Calculated properties

CaCoAsO4F (space group C2/c), neutral missing Ca atom, supercell of 32 atoms | r2SCAN+rVV10 (remark: doubtful: the cell isn't fully relaxed) | net spin moment of the cell 14 μB | largest spin moment on one atom 2.909 μB
Sc2TiVO6 (space group R3), Hf substitutional on Sc (site 2 of 2), 12.5% Hf substitution | r²SCAN (remark: not the ground state) | net spin moment of the cell 13 μB | largest spin moment on one atom 2.127 μB
RbGeF2Cl (space group P21/m), O substitutional on Cl, substitution level 1/6 | BEEF-vdW | net spin moment of the cell 1 μB | largest spin moment on one atom 0.283 μB
Cs2TeI4 (space group I4/mmm), Sb substituting for Te, 1 in 4 | r²SCAN | net spin moment of the cell 1 μB | largest spin moment on one atom 0.527 μB
WMoSe3Te (space group P-3m1), Sb substitutional on Te, substitution level 1/8 | r2SCAN+rVV10 (remark: doubtful: the moment doesn't fit the electron count, so bands are partly filled on this k-mesh) | net spin moment of the cell 0.854 μB | largest spin moment on one atom 0.093 μB
Ti3Co5 (space group Cmmm), Mo substituting for Ti (8-fold site), 1 in 12 | PBEsol (remark: doubtful) | net spin moment of the cell 1.465 μB
Ba2LuInSe5 (space group P21), neutral In vacancy, 36-atom cell | r²SCAN | net spin moment of the cell 1 μB | largest spin moment on one atom 0.376 μB
K2HfTeO6 (space group Fm-3m), neutral missing Hf atom, supercell of 40 atoms | r²SCAN | net spin moment of the cell 3.999 μB | largest spin moment on one atom 0.368 μB